Calculated properties

formula; symmetry; system; method; result
rutile PdO2; -; -; HSE06; volume 10.4 Å³ per atom
Co2Pt3O8; P4332, cubic; -; r2SCAN; theoretical least direct gap 1.11 eV
PbSnPoTe; R3m; temperature: 300, bands: hse06, doping: 20; Boltzmann transport in two models of scattering (r2SCAN's bands fitted to HSE06's, with spin-orbit coupling); two-signed Seebeck coefficient at 300 K 0.0 μV/K
Cu2Au; Cmmm, orthorhombic; -; r2SCAN; "shear modulus 43 GPa; Young's modulus 119 GPa"
Cs3AlBi2; P21/c, monoclinic; -; r2SCAN+rVV10; "density 4.99 g/cm³; energy above competing phases 21 meV/atom; cohesive energy 2.35 eV/atom"
Ba2SrNi3O9; R-3c, rhombohedral; temperature: 300; derived from AMSET without the carriers' screening of phonons (r2SCAN's bands fitted to HSE06's, with spin-orbit coupling), and from the phonons' Boltzmann equation (r2SCAN+U+rVV10); peak figure of merit with electrons at 600 K for the lattice scaled from 300 K 0.15
NaSiAsS; Amm2, orthorhombic; -; r2SCAN+rVV10; "density 3.06 g/cm³; energy above competing phases 252 meV/atom; cohesive energy 3.54 eV/atom; states at Fermi level 0.24 per eV per atom"
AgTaI6; R-3, rhombohedral; -; DD-r2SCANH with spin-orbit coupling; excess of the least direct gap over the band gap by DD-r2SCANH 0.13 eV